Simulation summary

[r2SCAN meta-GGA] Sc6RhZn3 in P21/m: resistivity times mean free path along worst axis = 47.9 ×10⁻¹⁶ Ω m², spin polarisation of current = 10 %
[r2SCAN meta-GGA] Sc8NiGa2 in C2/m: resistivity times mean free path along worst axis = 61.7 ×10⁻¹⁶ Ω m²
[r2SCAN meta-GGA] Ni6ZnAl3 in P21/m: resistivity times mean free path along worst axis = 24.5 ×10⁻¹⁶ Ω m²
[r2SCAN meta-GGA] Cu6Au in R-3m: resistivity times mean free path along worst axis = 8.38 ×10⁻¹⁶ Ω m²